{"compound": "AlInSe3 monolayer, α-In2Se3 structure, selenium-aluminum-selenium-indium-selenium from the bottom", "system": "the polar form is the one with its fourfold metal below, in a form with sixfold metals and the middle anion off-centre, on the polar form's lattice", "method": "PBEsol", "remark": "not checked against measurements", "total energy minus that of the polar structure [meV per 5-atom cell]": 42.57}
{"compound": "an α-In2Se3-type monolayer of Al2S2Se (S-Al-Se-Al-S from the bottom)", "system": "in a form that is polar, but stacked as AbBaC, on the polar form's lattice", "method": "LDA", "remark": "not checked against measurements", "total energy minus that of the polar structure [meV per 5-atom cell]": -9.33}
{"compound": "2D α-In2Se3-like GaInSSe2 with the bottom-to-top atomic sequence Se-Ga-S-In-Se", "system": "relative to the fourfold-metal-below polar form, a polar AbBaC stacking on its own relaxed lattice", "method": "PBEsol", "remark": "not checked against measurements", "total energy minus that of the polar structure [meV per 5-atom cell]": 11.46}
{"compound": "In2S3 monolayer in the α-In2Se3 structural family", "system": "at +2% biaxial strain, in a form with sixfold metals and the middle anion off-centre, on the polar form's lattice", "method": "r²SCAN+rVV10", "remark": "not checked against measurements", "total energy minus that of the polar structure [meV per 5-atom cell]": 29.81}
{"compound": "an α-In2Se3-type monolayer of GaInSeTe2 (Te-Ga-Se-In-Te from the bottom)", "system": "the polar form is the one with its fourfold metal below, in a form that is polar, but stacked as AbBaC, on its own relaxed lattice", "method": "PBEsol", "remark": "not checked against measurements; the gap closes away from the polar form, so it's sensitive to the k-mesh", "total energy minus that of the polar structure [meV per 5-atom cell]": 21.96}
{"compound": "Al2Se3 monolayer in the α-In2Se3 structural family", "system": "in a form with sixfold metals and the middle anion off-centre, on the polar form's lattice", "method": "r²SCAN", "remark": "not checked against measurements", "total energy minus that of the polar structure [meV per 5-atom cell]": 173.68}
{"compound": "α-In2Se3-type monolayer of Ga2SSe2 (Se-Ga-S-Ga-Se from the bottom)", "system": "in a form with both metals fourfold, on its own relaxed lattice", "method": "r²SCAN+rVV10", "remark": "not checked against measurements", "total energy minus that of the polar structure [meV per 5-atom cell]": 2.43}
{"compound": "Al2Te3 monolayer in the α-In2Se3 structural family", "system": "in a form with both metals fourfold, on the polar form's lattice", "method": "r²SCAN+rVV10", "remark": "not checked against measurements", "total energy minus that of the polar structure [meV per 5-atom cell]": 179.02}
{"compound": "2D α-In2Se3-like AlInSe2Te with the bottom-to-top atomic sequence Se-Al-Te-In-Se", "system": "polar AbBaC form in the polar form's cell, polar form meaning the one with the fourfold metal on the bottom side", "method": "PBEsol", "remark": "not checked against measurements; rough, as the gap is nearly or fully closed; the gap closes away from the polar form, so it's sensitive to the k-mesh; the polar form is unstable", "total energy minus that of the polar structure [meV per 5-atom cell]": -14.72}
{"compound": "In2O3 monolayer in the α-In2Se3 structural family", "system": "octahedral-metal form with centred middle anion (AbCaB), at the polar phase's lattice", "method": "r²SCAN", "remark": "not checked against measurements", "total energy minus that of the polar structure [meV per 5-atom cell]": -316.34}
{"compound": "GaInSe3 monolayer, α-In2Se3 structure, selenium-gallium-selenium-indium-selenium from the bottom", "system": "relative to the fourfold-metal-below polar form, a polar AbBaC stacking on its own relaxed lattice", "method": "r²SCAN+rVV10", "remark": "not checked against measurements", "total energy minus that of the polar structure [meV per 5-atom cell]": 5.85}